Calculated properties

O diffusion along the Σ13 (431)[-111] symmetric tilt grain boundary in bcc Mo was studied in DFT (PBEsol) (remark: the same calculation in r2SCAN missed its lab check; the saddle lies below the minimum in this method, so it's no true barrier), where its activation energy in the easiest direction minus the bulk value equals 0.88 eV and its activation energy in the easiest direction minus the bulk value, plus the segregation energy equals -1.41 eV.

gaseous Y(SH)2 (name: bis(sulfanyl)yttrium) was studied in ωB97X-D3(BJ), where its ZPE equals 0.456 eV, its lowest harmonic wavenumber ν̃_min equals 64 cm-1 and its largest harmonic wavenumber equals 2682 cm-1.

calcium-doped wurtzite ZnO (8.33% of cation sites) ((0001) growth plane, +3% biaxial strain, one quasi-random Zn44Ca4O48 simulation cell, free of domain walls) was studied in DFT-LDA (remark: the same calculation in r2SCAN+rVV10 missed its lab check), where its d33,f (clamped film, out-of-plane) equals 13.38 pm/V.

orthorhombic Pca2₁ Hf0.5Zr0.5O2 (ε = -2% (biaxial), (001) film, Hf16Zr16O64 SQS supercell, uniform P reversal, oxygen moving across the cation planes via a Pbcm structure) was studied in r2SCAN meta-GGA (remark: the same calculation in r2SCAN+rVV10 missed its lab check; real films switch at far lower fields), where its intrinsic coercive field from the maximum slope of the switching path, forward equals 16.4 MV/cm and its intrinsic Ec from the steepest slope of the path (backward) equals 16.4 MV/cm.

Within r2SCAN+rVV10, SiMe3(NMe2) adsorbed on Si0.5Ge0.5(100)-(2×1), with one H on each dimer atom (not dissociated, surface concentration 0.82E14 cm-2) (remark: not checked against measurements; one random arrangement of the alloy) is found to have an Ead (negative values indicate attraction to the surface) of -0.47 eV.

The reaction N-AlMe(OiPr)* + NH3 + NH3 → N-Al(NH2)(OiPr)* + CH4 + NH3 (co-reactant's ligand exchange; following N-H* + AlMe2(OiPr) → N-AlMe(OiPr)* + CH4; the grafted Al is bonded to one N and one NH2 of the surface) on AlN(10-10) surface terminated by one NH2 per top-layer Al and one H per top-layer N (surface supercell of 0.93 nm²) was studied in rev-vdW-DF2//r2SCAN+rVV10 (remark: not checked against measurements), where its coadsorption energy of the two molecules prior to reaction (negative when bound) equals -0.80 eV, its energy of the separated products relative to the separated reactants equals -0.29 eV, its E(separated products, best site found) − E(separated reactants) equals -1.07 eV, its reaction energy to the adsorbed product state, referenced to the separated reactants, before desorption equals -0.91 eV and its total desorption energy of the two gaseous products equals 0.61 eV.

Within r2SCAN meta-GGA, an O atom (bonded to 1 In, 1 Ga and 1 Zn; 3.02 Å from the defect) at interstitial H (charge +1; as a hydroxyl; nearest metals Ga at 2.5 Å, In at 2.6 Å, In at 2.8 Å, Zn at 2.8 Å and Ga at 2.8 Å) in a-InGaZnO4 (remark: such values missed their lab check; a learned potential made the glass) is found to have a ¹⁷O QCC (C_Q) of 4.33 MHz and an electric-field-gradient (EFG) asymmetry η of 0.10.

a free-standing (010) film of 6 cation layers cut from polar orthorhombic (Pca21) HfO2 (polar axis c, with 1 HCl taken up on each face per 26 Å² cell) was studied in r2SCAN+rVV10 (remark: not checked against measurements), where its effective coordination number (ECN) in cation layer 1 from the surface, top and bottom averaged equals 6.0, its effective coordination number (ECN) in cation layer 2 from the surface, top and bottom averaged equals 6.8 and its effective coordination number (ECN) in cation layer 3 from the surface, top and bottom averaged equals 6.9.

Within PBE0-D3(BJ)//ωB97X-D3(BJ), gaseous MoOClBr (name: bromochlorooxomolybdenum) (remark: not checked against measurements) is found to have an ionisation energy (vertical) of 9.36 eV, an ionization energy (adiabatic) of 9.08 eV, an electron affinity at the fixed neutral geometry of 1.91 eV, an adiabatic electron affinity of 2.00 eV and a VDE (anion) of 2.09 eV.

An O atom (neighbours Ga at 1.93 Å (which has 4 O), Ga at 1.96 Å (3 O), Ga at 2.01 Å (4 O), In at 2.41 Å (5 O); 2.36 Å from the defect) at an O vacancy (charge 0; the missing O was bonded to 3 Ga; nearest metals Ga at 1.4 Å, Ga at 1.7 Å, Ga at 2.1 Å, Ga at 3.5 Å and Ga at 3.5 Å) in amorphous oxide with a metal composition of In:Ga:Zn = 1:3:2 was studied in HSE06 on r2SCAN geometries (remark: such values missed their lab check; a learned potential made the glass), where its ¹⁷O QCC (C_Q) equals -4.01 MHz and its electric-field-gradient (EFG) asymmetry η equals 0.34.

neodymium-doped wurtzite AlN (33.3% of cation sites) (zero pressure, one Al32Nd16N48 SQS, single-domain state) was studied in HSE06 hybrid DFT (remark: not checked against measurements), where its elastic constant C11 equals 220 GPa, its elastic constant C12 equals 114 GPa, its elastic constant C13 equals 108 GPa, its elastic constant C33 equals 234 GPa and its elastic constant C44 equals 55 GPa.

Within r2SCAN+rVV10, an adsorbed H monomer on the clean (0001) surface of beta-Si3N4 (remark: this method missed its lab check on barriers; the surface is metastable, as it has a lower form) is found to have an adatom migration barrier for hopping in the most favorable direction of 2.266 eV.

the gas-phase reaction ZnEt2(C2H4) → ZnEt2 + C2H4 was studied in PBE0-D3(BJ) (remark: a ligand is only loosely held), where its R(Zn-C_LG) in the reactant, LG = leaving group equals 3.172 Å, its total WMBO to the leaving ligand equals 0.00, its total Bader charge of the departing ligand in the reactant complex equals 0.02 e and its electronic dissociation energy with fragments kept at their geometries in the reactant equals 19 kJ/mol.

wurtzite Al0.67Sc0.33N with B on 8.33% of the cation sites ((0001) film at +1% biaxial strain, one quasi-random Al28Sc16B4N48 cell, single domain) was studied in r2SCAN+rVV10, where its electronic (clamped-ion) part of the piezoelectric coefficient e33 equals -0.37 C/m², its ion-relaxation contribution to e33 equals 2.97 C/m² and its elastic constant C33 without internal-strain relaxation equals 363 GPa.

wurtzite AlN co-doped with Zn (16.7% of cation sites) and Ti (16.7% of cation sites) ((0001) film, in-plane biaxial strain -1%, a single quasi-random Al32Zn8Ti8N48 configuration) was studied in r2SCAN+rVV10, where its mean net Bader charge of Al equals 2.50 e, its mean net Bader charge of Zn equals 1.11 e, its mean net Bader charge of Ti equals 2.03 e and its mean net Bader charge of N equals -2.19 e.

Within one-shot HSE06 on r2SCAN+rVV10 orbitals and geometries, a free-standing (100) film of 6 cation layers cut from cubic (fluorite, Fm-3m) CeO2 (bare) (remark: not checked against measurements; one-shot gaps come out too wide in this compound; the k-mesh can miss a band edge) is found to have a depth of the conduction band minimum below the vacuum level, averaged over both faces of 3.62 eV and a computed band gap (counting any surface states) of 4.2 eV.

Within CCSD(T)//ωB97X-D3(BJ), the gas-phase dissociative electron attachment e⁻ + AlH(NEtMe) → AlH⁻ + NEtMe (remark: not checked against measurements) is found to have a thermochemical onset at 0 K of 2.26 eV.

Within r2SCAN+rVV10, acetylacetone (enol) adsorbed on hydroxylated anatase TiO2(001), with 4.7 terminal OH per nm² (coverage 0.78 per nm², intact) (remark: the real surface's reconstruction is left out) is found to have a surface distortion energy of 0.51 eV, a molecular deformation energy on adsorption of 0.06 eV, an adsorbate-slab interaction energy, excluding deformation energies of -1.62 eV and a change in nonlocal dispersion energy on adsorption of -0.44 eV.

gaseous Si(NHSiMe3) (name: (trimethylsilylamido)silicon) was studied in ωB97X-D3(BJ), where its Hirshfeld charge of the central Si atom equals 0.08 e, its Hirshfeld charge on the trimethylsilylamido ligand equals -0.08 e, its Hirshfeld spin population on the central Si atom equals 0.86 and its Hirshfeld spin population on the trimethylsilylamido ligand equals 0.14.

Within r2SCAN+rVV10, a shorted capacitor of tetragonal (P4mm) BaTiO3 (001) between RuO2-ended SrRuO3(001) electrodes (17 cation planes thick, ending in BaO, cubic perovskite SrRuO3 strained to fit the film, abrupt single-domain model, with Pb in place of all the outermost cations at its top interface, polarized toward the top interface, planes counted from the interface that the polarization points away from) (remark: not checked against measurements) is found to have a layer-projected DOS at the Fermi energy, cation layer 13 of 3.7e-05 per eV per cation, a layer-projected DOS at the Fermi energy, cation layer 14 of 0.0035 per eV per cation, a layer-projected DOS at the Fermi energy, cation layer 15 of 0.0015 per eV per cation, a layer-projected DOS at the Fermi energy, cation layer 16 of 0.059 per eV per cation and a layer-projected DOS at the Fermi energy, cation layer 17 of 0.073 per eV per cation.

the gas-phase reaction NiCl2(SMe2) → NiCl2 + Me2S was studied in r2SCAN-D4//PBE0-D3(BJ) (remark: this method missed its lab check), where its BDE at 298 K equals 114.0 kJ/mol.

Within PBEsol (partly with r2SCAN force constants) + T-matrix and Boltzmann transport, substitutional Ti on the Si site in 3C-silicon carbide (F-43m) (neutral defects at 1e20 cm⁻³) (remark: the same calculation in r2SCAN missed its lab check; may not be converged in the phonon mesh; from a small supercell, whose images affect the defect strongly) is found to have a κL (300 K, boundary MFP 20 nm) of 30.6 W/(m K), a κL (300 K, boundary MFP 100 nm) of 69.9 W/(m K) and a κL (300 K, boundary MFP 1000 nm) of 131 W/(m K).

the gas-phase reaction Fe(C2Me2)(CO)4 → Fe(CO)4 + butyne (C2Me2: 2-butyne, butyne: 2-butyne) was studied in a collision-limit estimate on r2SCAN-D4//PBE0-D3(BJ) (remark: not checked against measurements; a ground state's spin is unsure), where its upper limit of log10 k∞ (k∞ in s⁻¹) at 200 °C equals 6.5, its upper limit of log10 k∞ (k∞ in s⁻¹) at 300 °C equals 8.8 and its upper limit of log10 k∞ (k∞ in s⁻¹) at 400 °C equals 10.4.

Within r2SCAN+rVV10, the reaction O-H* + SiMe2(nBu)(NMe2) → O-SiMe2(nBu)* + HNMe2 (SiMe2(nBu)(NMe2) = butyl(dimethylamino)dimethylsilane) on amorphous Al2O3 surface with an OH density of 7.2 nm⁻² (supercell area of 2.22 nm²) (remark: one patch of a glass that a learned potential made; the slab has a lower form) is found to have a Si–O bond length of the newly formed bond in the product of 1.69 Å.